When CoI3 (cobalt iodide) in R-3 (at 3 GPa) is calculated with r²SCAN+rVV10, the volume is 27.9 Å³ per atom.

When Nb3HfCN3 in I4mm is calculated with r2SCAN, the volume is 11.1 Å³ per atom.

We ran SevenNet-l3i5 (machine-learned potential) on Hf2GaC (hafnium gallium carbide) in R-3m (+0.75% uniaxial strain along [11-20]) and found that its energy relative to the unstrained cell is 0.433 meV/atom and its uniaxial stress, positive in tension is 1.125 GPa.

When Mg5ZnO6 (magnesium zinc oxide) in P-6m2 is calculated with HSE06, the calculated smallest direct gap is 4.599 eV and the median energy of the optical transitions is 12.47 eV.